Formula, System, Functional, Remark, "Final-state energy, E_FS, with the bare neutral dangling bond and H2S in the gas phase as the energy zero [eV]"
"a Si dangling bond (backed by one Ge, one O and one Si) near the interface of HfO2/SiO2 on Si0.75Ge0.25(001) strained to Si", "0.6 Å into the Si0.75Ge0.25 from interface 1, the upper (001) face of Si0.75Ge0.25 against SiO2, total charge 0, reaction: Si• + H2S → Si-SH + H", HISS, "one path at one site in one model; the released atom ends up bonded, not free; an end point may not be fully relaxed; the path dips below its end; not checked against measurements", 1.04